DFT results

With HSE06 hybrid DFT, we obtain for N_O in amorphous In-Ga-Zn-O (In:Ga:Zn = 2:1:3) (site: O, original coordination: 2 Zn (1.98, 2.08 Å) + 2 In (2.17, 2.22 Å), Fermi level: CBM, reference states: ½N2 and ½O2) (remark: a learned potential made the glass; not checked against measurements, and a related check on crystals missed; a single hole may be bound too weakly; one site in one model) a formation energy in charge state 0 of 4.88 eV.
Calculations on adsorbed Ir(CH2CHCH2)2(CH2CHCH) on Ir(211) with RPBE//rev-vdW-DF2 (remark: the same calculation in rev-vdW-DF2 missed its lab check; some starts fell apart, so it may be short-lived) yield an E_form (ref. Ir(s), CH4(g), H2(g)) of 8.91 eV.
Calculations on F_i in amorphous InGaZnO4 with a low mass density of 5.53 g/cm³ (site where it relaxes to a fluoride ion in the -1 charge state, F coordinated to Zn (2.02 Å) and In (2.31 Å), Fermi level at the CBM, relative to ½F2) with DD-PBE0 (remark: a learned potential made the glass; not checked against measurements; one site in one model) yield a formation energy in charge state -1 of -4.43 eV.
Calculations on F_O in amorphous In-Ga-Zn-O (In:Ga:Zn = 1:3:6) (O site originally coordinated by Ga (1.87 Å) and three Zn (1.97, 2.05, 2.05 Å), EF at the CBM, referenced to ½F2 and ½O2) with r2SCAN meta-GGA (remark: a learned potential made the glass; not checked against measurements; one site in one model; includes a lasting rearrangement of the glass) yield a formation energy in charge state +1 of -0.87 eV.
Calculations on adsorbed CH2C(C)C(C)CHO on Ru(0001) with r2SCAN+rVV10//rev-vdW-DF2 (remark: the same calculation in rev-vdW-DF2 missed its lab check) yield an E_form (ref. CH4(g), H2O(g), H2(g)) of 6.86 eV.
With r2SCAN+rVV10//rev-vdW-DF2, we obtain for Ni(CH2CHCH2)Cp adsorbed on Al/Ni-terminated NiAl(110) precovered with 0.6 Ni(Cp) per nm² (1.64 nm² cell) (remark: the same calculation in rev-vdW-DF2 missed its lab check on clean surfaces) a formation energy (against Ni(CH2CHCH2)Cp(g)) of -0.77 eV.
With RPBE//rev-vdW-DF2, we obtain for CH3CH2CH/C49-TiSi2(021) (Si-terminated, a < c < b) (remark: the same calculation in rev-vdW-DF2 missed its lab check) a formation energy ΔEf with respect to gaseous CH4 and H2 of 2.76 eV.
Calculations on adsorbed CH3O on the Si-terminated (011) facet of IrSi (axes chosen so that b < a < c) with RPBE//rev-vdW-DF2 (remark: the same calculation in rev-vdW-DF2 missed its lab check) yield an E_form (ref. CH4(g), H2O(g), H2(g)) of 0.35 eV.